Simulation summary

[HSE06 on r²SCAN+rVV10 geometries] nonpolar layered hexagonal Al0.75Sc0.25N in which the layers are held flat, beryllium substitutes for 12.5% of the cations and 4.17% of the nitrogen sites are left empty to compensate, fully relaxed, single Al30Sc12Be6N46 SQS (remark: not checked against measurements): total energy relative to the wurtzite structure = 103.1 meV per formula unit
[scalar-relativistic MP2] an isolated pair of neutral Mn and Br atoms, lowest electronic state found, head-on collision, by centre-of-mass energy (remark: not checked against measurements; less sure, as one determinant describes the pair poorly): r_min at 1 eV = 1.783 Å, r_min at 3 eV = 1.698 Å, r_min at 100 eV = 1.019 Å